Calculated properties

[DFT (r2SCAN)] Mg26FeO27 in Fm-3m, #225, (110) face: ionisation energy = 2.3 eV